{"compound": "tetragonal MgMnCo2", "space_group": "P4/mmm", "system": "(001) in-plane biaxial strain of -2.25%", "method": "TM", "net moment [μB per atom]": 0.86}
{"compound": "rhombohedral CdZnSeTe", "space_group": "R3m", "method": "DFT (PBEsol)", "lattice constant a [Å]": 4.300, "lattice constant c [Å]": 21.03, "density [g/cm³]": 5.688, "mean distance to the nearest neighbour [Å]": 2.537}
{"compound": "HfPd2", "space_group": "I4/mmm", "method": "HSE06 hybrid DFT", "density of states within about 0.2 eV of the Fermi level [states/eV per atom]": 0.490, "mean Fermi velocity [10⁵ m/s]": 4.783}
{"compound": "GaAl2N2As", "space_group": "P21", "method": "DFT (PBEsol)", "mean electron mass [electron masses]": 0.19}
{"compound": "Y3SbSe2", "space_group": "Immm", "system": "on the lattice of Y3SbTe2", "method": "BEEF-vdW", "density of states within about 0.2 eV of the Fermi level [states/eV per atom]": 0.558}
{"compound": "Ge5C3", "space_group": "Cm", "system": "+2% biaxial strain in the (001) plane", "method": "PET-OMat-S (machine-learned potential)", "lowest optical phonon at the zone centre (negative if imaginary) [cm⁻¹]": 80.63}
{"compound": "rhombohedral CaIn2PbBr6", "space_group": "R3", "system": "ε_[0001] = +1.5%, uniaxial", "method": "SevenNet-0 (machine-learned potential)", "energy relative to the unstrained cell [meV/atom]": 0.226, "uniaxial stress, positive in tension [GPa]": 0.103}
{"compound": "rhombohedral TlTaF6", "space_group": "R-3m", "method": "GW (G₀W₀@HSE06)", "computed band gap [eV]": 9.23}
{"compound": "MgGa2SnAs4", "space_group": "I-42m", "method": "PET-MAD-S 1.6 (machine-learned potential)", "energy of formation [eV per atom]": -0.40}
{"compound": "orthorhombic lithium peroxide (LiO)", "space_group": "Immm", "method": "r2SCAN meta-GGA", "lattice constant a [Å]": 3.049, "lattice constant b [Å]": 4.146, "lattice constant c [Å]": 5.322, "density [g/cm³]": 2.264, "mean distance to the nearest neighbour [Å]": 1.756, "mean distance from Li to its 6 nearest neighbours [Å]": 2.038, "lab value": "LiO (P63/mmc): density = 2.26 g/cm³"}
{"compound": "tetragonal ZnTl2", "space_group": "I4/mcm", "method": "PET-OMat-S (machine-learned potential)", "lowest optical phonon at the zone centre (negative if imaginary) [cm⁻¹]": 36.61}
{"compound": "monoclinic Ca2Fe2Ge2C", "space_group": "C2/m", "method": "DFT-LDA", "remark": "doubtful: it includes the strain energy of another functional's geometry", "energy of formation [eV per atom]": -0.51}
{"compound": "NbW2C2N", "space_group": "Amm2", "method": "PET-OMAD-S (machine-learned potential)", "shear modulus (Hill average) [GPa]": 227.1, "Young's modulus (Hill average) [GPa]": 558.5, "Poisson's ratio (Hill average)": 0.230, "longitudinal speed of sound in a polycrystal [km/s]": 7.004, "transverse speed of sound in a polycrystal [km/s]": 4.149, "elastic Debye temperature [K]": 625.6}
{"compound": "Mg3HfZr2Ir3Al3", "space_group": "Imm2", "method": "DFT (PBEsol)", "energy of formation [eV per atom]": -0.63}
{"compound": "rock-salt titanium carbide", "space_group": "Fm-3m", "system": "ε_[001] = +0.75%, uniaxial", "method": "MEAM (force field)", "energy relative to the unstrained cell [meV/atom]": 0.913, "uniaxial stress, positive in tension [GPa]": 3.574}
{"compound": "rhombohedral ordered Mg0.75Cd0.25O", "space_group": "R-3m", "method": "TASK", "mean electron mass [electron masses]": 0.52}